Calculated properties

1. NiAg [P-6m2], (11-20) surface, 8.2 Å film: DFT (PBE) surface energy γ 1.0 J/m2
2. Sb₂SeTe₂ (010) [C2/m], 4.2 Å film: DFT (PBEsol) surface energy γ 0.2 J/m2